Within r²SCAN, RaPdSi(201) (space group P213) is found to have a work function of 3.0 eV.
copper(II) telluride (space group P-3m1) (nonmagnetic calculation) was studied in r²SCAN, where its D_calc equals 6.48 g/cm³, its cohesion energy equals 3.07 eV/atom and its N(EF) equals 0.666 per eV per atom. As measured, CuTe (Pmmn) has a cohesive energy of 578 kJ/mol, or 3 eV per atom (heats of formation). As measured, CuTe (vulcanite, Pmmn) has a density of 7.1 g/cm³ (calculated from unit cell, X-ray).
Within r²SCAN+rVV10, Ta3WS8 (space group Ama2) is found to have a heat of formation of -1.1 eV/atom.
TiGeF6 (space group P1) was studied in HSE, where its calculated band gap Eg equals 4.8 eV.
Within HSE, MnU2O6 (space group Immm) is found to have a heat of formation of -3.2 eV/atom.
Cu3S2 (space group R32) was studied in r²SCAN, where its largest local moment equals 0.17 μ_B, its Js equals 0.13 T, its magnitude of the spin polarization at the Fermi level equals 44 % and its lowest energy among non-FM spin configurations, referenced to FM equals 9 meV per magnetic atom.
InRe3N6 (space group P6322) was studied in r²SCAN, where its shear elastic modulus equals 104 GPa and its Young's modulus (Y) equals 267 GPa.
A neutral Cu vacancy in CuNbS3 (space group Pnma) was studied in r²SCAN, where its ΔM_tot per vacancy equals 0.00 μ_B.
Within r²SCAN+U, Gd7Cu16TaO32 (space group P2) is found to have a heat of formation of -1.9 eV/atom.
Gd4IrTe3 (space group I-43m) was studied in r²SCAN+rVV10, where its largest local moment equals 7.08 μ_B, its Js equals 0.00 T, its magnitude of the spin polarization at the Fermi level equals 0.00 % and its lowest energy among non-FM spin configurations, referenced to FM equals -21 meV per magnetic atom.
Within r²SCAN, Ca5Si3(103) (space group I4/mcm) is found to have a specific surface energy of 0.9 J/m².
Within r²SCAN, cubic pyrochlore silver metaantimonate is found to have a D_calc of 6.78 g/cm³, an energy relative to competing phases of -54 meV/atom and a cohesion energy of 3.94 eV/atom.